Q: What does ωB97M-V//ωB97X-D3(BJ) give for the dissociative (e,2e) reaction of gas-phase ZrCl2(OH)2 leading to neutral ZrCl(OH)2 and the Cl⁺ ion (remark: not checked against measurements)?
A: The thermochemical threshold energy at 0 K is 18.04 eV.

Task: estimate the B2GP-PLYP-D3(BJ)//ωB97X-D3(BJ) result for the gas-phase ion-pair formation e⁻ + MoMeCl2 → MoCl2⁻ + CH3⁺ + e⁻ (remark: not checked against measurements).
Answer: thermochemical threshold energy at 0 K 9.89 eV

Task: estimate the PBE0-D3(BJ)//ωB97X-D3(BJ) result for the gas-phase ion-pair formation e⁻ + SiMe2Br2 → SiMe2Br⁺ + Br⁻ + e⁻ (remark: not checked against measurements).
Answer: thermochemical threshold energy at 0 K 7.54 eV

Q: What does CCSD(T)//ωB97X-D3(BJ) give for the electron-impact fragmentation of BH2(NH2) gas into the positive ion BH2⁺ and the negative ion NH2⁻ (remark: not checked against measurements)?
A: The thermochemical threshold energy at 0 K is 13.50 eV.

Task: estimate the PBE0-D3(BJ)//ωB97X-D3(BJ) result for the gas-phase ion-pair formation e⁻ + SiMeF2 → SiF2⁻ + CH3⁺ + e⁻ (remark: not checked against measurements).
Answer: thermochemical threshold energy at 0 K 11.48 eV

Q: What does r2SCAN-D4//ωB97X-D3(BJ) give for the gas-phase dissociative electron attachment e⁻ + InMe2(nBu) → InMe(nBu) + CH3⁻ (remark: not checked against measurements)?
A: The thermochemical threshold energy at 0 K is 2.55 eV.

Task: estimate the ωB97M-V//ωB97X-D3(BJ) result for the dissociative attachment of a free electron to SiClBr (gas phase, products SiCl⁻ and Br) (remark: not checked against measurements).
Answer: thermochemical threshold energy at 0 K 2.64 eV

Q: What does r2SCAN-D4//ωB97X-D3(BJ) give for the dissociative attachment of a free electron to CBrI3 (gas phase, products CI3⁻ and Br) (remark: not checked against measurements)?
A: The thermochemical threshold energy at 0 K is -0.43 eV.

Q: What does PBE0-D3(BJ)//ωB97X-D3(BJ) give for GaI⁺ formation from gas-phase GaClI (e⁻ + GaClI → GaI⁺ + Cl + 2e⁻) (remark: not checked against measurements)?
A: The thermochemical threshold energy at 0 K is 11.30 eV.

Q: What does B2GP-PLYP-D3(BJ)//ωB97X-D3(BJ) give for the gas-phase dissociative electron attachment e⁻ + ZnCpEt → ZnEt⁻ + Cp (remark: not checked against measurements)?
A: The thermochemical threshold energy at 0 K is 2.33 eV.

Q: What does CCSD(T)//ωB97X-D3(BJ) give for the gas-phase dissociative electron attachment e⁻ + NHtBu → tBu + NH⁻ (parent molecule: tert-butylaminyl radical) (remark: not checked against measurements)?
A: The thermochemical threshold energy at 0 K is 2.99 eV.

Q: What does PBE0-D3(BJ)//ωB97X-D3(BJ) give for the gas-phase dissociative ionization e⁻ + n-C3F7I → CF3CFCF2I⁺ (rearranged) + F + 2 e⁻ (parent molecule: heptafluoro-1-iodopropane)?
A: The thermochemical threshold energy at 0 K is 13.04 eV.

Task: estimate the B2GP-PLYP-D3(BJ)//ωB97X-D3(BJ) result for the gas-phase dissociative electron attachment e⁻ + MeOH → OCH3 + H⁻ (parent molecule: methanol) (remark: not checked against measurements).
Answer: thermochemical threshold energy at 0 K 3.82 eV

Q: What does ωB97M-V//ωB97X-D3(BJ) give for the dissociative (e,2e) reaction of gas-phase RuH2(PF3)4 leading to neutral RuH(PF3)4 and the H⁺ ion (remark: not checked against measurements)?
A: The thermochemical threshold energy at 0 K is 16.71 eV.

Q: What does CCSD(T)//ωB97X-D3(BJ) give for the gas-phase dissociative ionization e⁻ + HfF(NH2) → Hf(NH2) + F⁺ + 2 e⁻ (remark: not checked against measurements; the spin-orbit correction may lower a closed shell slightly too much)?
A: The thermochemical threshold energy at 0 K is 24.25 eV.

Task: estimate the B2GP-PLYP-D3(BJ)//ωB97X-D3(BJ) result for the gas-phase dissociative ionization e⁻ + ZnMe(hmds) → ZnMe + hmds⁺ (rearranged) + 2 e⁻ (hmds: bis(trimethylsilyl)amido) (remark: not checked against measurements).
Answer: thermochemical threshold energy at 0 K 9.71 eV

Task: estimate the CCSD(T)//ωB97X-D3(BJ) result for the gas-phase ion-pair formation e⁻ + ScH → Sc⁺ + H⁻ + e⁻ (remark: not checked against measurements; a ground state's spin is unsure).
Answer: thermochemical threshold energy at 0 K 8.10 eV

Q: What does PBE0-D3(BJ)//ωB97X-D3(BJ) give for loss of neutral GeCl3 on electron ionization of gaseous GeCl3(O2CH) to leave a rearranged O2CH⁺ cation and 2 free electrons (remark: not checked against measurements)?
A: The thermochemical threshold energy at 0 K is 11.22 eV.

Task: estimate the ωB97M-V//ωB97X-D3(BJ) result for the dissociative (e,2e) reaction of gas-phase AlH2(OH2) leading to neutral AlH(OH2) and the H⁺ ion (remark: not checked against measurements; a structure keeps a stray imaginary mode).
Answer: thermochemical threshold energy at 0 K 15.60 eV

Task: estimate the r2SCAN-D4//ωB97X-D3(BJ) result for the gas-phase ion-pair formation e⁻ + WF5(NHMe) → WF4(NHMe)⁺ + F⁻ + e⁻ (remark: not checked against measurements).
Answer: thermochemical threshold energy at 0 K 9.39 eV

Task: estimate the r2SCAN-D4//ωB97X-D3(BJ) result for the gas-phase dissociative electron attachment e⁻ + Rh(EtCp)(C2H4)2 → Rh(EtCp)(C2H4)⁻ + C2H4 (remark: not checked against measurements).
Answer: thermochemical threshold energy at 0 K 0.79 eV

Q: What does ωB97M-V//ωB97X-D3(BJ) give for the gas-phase dissociative ionization e⁻ + SnMe3I → SnMe3 + I⁺ + 2 e⁻ (remark: not checked against measurements)?
A: The thermochemical threshold energy at 0 K is 13.32 eV.

Task: estimate the CCSD(T)//ωB97X-D3(BJ) result for the gas-phase dissociative ionization e⁻ + SiH3(OH) → SiH2(OH)⁺ + H + 2 e⁻ (remark: not checked against measurements).
Answer: thermochemical threshold energy at 0 K 11.22 eV

Q: What does CCSD(T)//ωB97X-D3(BJ) give for the ionizing electron–AlF(OH)2 collision producing AlF(OH) + OH⁺ + 2e in the gas phase (remark: not checked against measurements)?
A: The thermochemical threshold energy at 0 K is 18.45 eV.

Q: What does ωB97M-V//ωB97X-D3(BJ) give for the dissociative (e,2e) reaction of gas-phase MoO2ClI leading to neutral MoO2I and the Cl⁺ ion (remark: not checked against measurements)?
A: The thermochemical threshold energy at 0 K is 17.10 eV.

Q: What does r2SCAN-D4//ωB97X-D3(BJ) give for the gas-phase ion-pair formation e⁻ + CoF4 → CoF3⁺ + F⁻ + e⁻ (remark: not checked against measurements; a ground state's spin is unsure)?
A: The thermochemical threshold energy at 0 K is 11.66 eV.

Task: estimate the CCSD(T)//ωB97X-D3(BJ) result for the gas-phase dissociative ionization e⁻ + GaF3(CO) → GaF3⁺ + CO + 2 e⁻ (remark: not checked against measurements).
Answer: thermochemical threshold energy at 0 K 14.69 eV

Q: What does r2SCAN-D4//ωB97X-D3(BJ) give for the gas-phase dissociative electron attachment e⁻ + (SiH2O)3 → H5O3Si3⁻ (SMILES O1[SiH]O[SiH2]O[SiH2]1) + H (parent molecule: cyclotrisiloxane) (remark: not checked against measurements)?
A: The thermochemical threshold energy at 0 K is 2.25 eV.

Task: estimate the ωB97M-V//ωB97X-D3(BJ) result for the gas-phase dissociative electron attachment e⁻ + Hf(MeCp)2(OMe) → Hf(MeCp)2⁻ + OCH3 (remark: not checked against measurements).
Answer: thermochemical threshold energy at 0 K 5.03 eV

Task: estimate the r2SCAN-D4//ωB97X-D3(BJ) result for the gas-phase dissociative ionization e⁻ + SnCl2(py) → SnCl(py) + Cl⁺ + 2 e⁻ (py: pyridine) (remark: not checked against measurements).
Answer: thermochemical threshold energy at 0 K 17.05 eV

Q: What does PBE0-D3(BJ)//ωB97X-D3(BJ) give for the gas-phase ion-pair dissociation e⁻ + GaHI → GaI⁺ + H⁻ + e⁻ (remark: not checked against measurements)?
A: The thermochemical threshold energy at 0 K is 9.50 eV.

Q: What does B2GP-PLYP-D3(BJ)//ωB97X-D3(BJ) give for the gas-phase ion-pair formation e⁻ + SnH2(NMe2) → SnH2⁺ (as loosely held pieces) + NMe2⁻ + e⁻ (remark: not checked against measurements)?
A: The thermochemical threshold energy at 0 K is 8.79 eV.